HSE06 gives Va(P)^{0} in tetragonal Sr2Pd5P2 (strontium palladium phosphide) (P4/mmm) (vs. pure elements, 36 atoms/cell) (remark: doubtful: it includes the strain energy of another functional's geometry) a formation energy of 1.54 eV.
r2SCAN gives Va(Y)^{0} (next to 1 Ge, 2 P and 3 Te) in rhombohedral GeP3Te4Y8 (R-3m) (vs. pure elements, 32 atoms/cell) (remark: doubtful) a formation energy of 3.40 eV.
vdW-DF-C09 gives a neutral Rb vacancy (site 1 of 3) in CsRb3Cd2Sn2 (Pm) (32-atom cell, from the pure elements) (remark: doubtful: it includes the strain energy of another functional's geometry) a formation energy of 1.77 eV.
PBEsol gives Va(Mg)^{0} in orthorhombic CsMgAgS2 (cesium magnesium silver sulfide) (Cmme) (vs. pure elements, 30 atoms/cell) a formation energy of 5.11 eV.
SOGGA predicts that Va(C)^{0} (site 6 of 8) in rhombohedral C2SiTa (R3m) (vs. pure elements, 48 atoms/cell) (remark: doubtful: it includes the strain energy of another functional's geometry) has a formation energy of 0.47 eV.
HSE06 predicts that a neutral O interstitial in Ba6PN2 (P-1) (36-atom cell, from the pure elements) (remark: doubtful: it includes the strain energy of another functional's geometry) has a formation energy of -4.45 eV.
r2SCAN predicts that a neutral C interstitial in HfWMo2Si8 (Cmmm) (24-atom cell, from the pure elements) has a formation energy of 2.78 eV.
r2SCAN predicts that a neutral Zr vacancy (site 1 of 2) in Zr2TaWC4 (P2/m) (32-atom cell, from the pure elements) has a formation energy of 5.40 eV.
r2SCAN predicts that B(N)^{0} in orthorhombic BNTi2 (Cmcm) (vs. pure elements, 32 atoms/cell) has a formation energy of 2.70 eV.
PBEsol predicts that Va(Ga)^{0} in tetragonal InGaAl2N4 (indium gallium aluminum nitride) (P-42c) (vs. pure elements, 32 atoms/cell) has a formation energy of 7.33 eV.
HSE06 gives a neutral Rh vacancy in RhAg7 (Fm-3m) (32-atom cell, Ag-rich) (remark: doubtful: it includes the strain energy of another functional's geometry) a formation energy of 1.11 eV.
optB86b-vdW predicts that a neutral Pd vacancy (site 5 of 5) in WPd12In3 (P4/mmm) (32-atom cell, from the pure elements) (remark: doubtful: it includes the strain energy of another functional's geometry) has a formation energy of 1.26 eV.